Calculated properties

At the GGA-PBEsol level, the (11-20) face of trigonal TiCrSe2 [P-3m1] (3.6 Å thin film) shows a net magnetic moment of 0.93 μB per atom.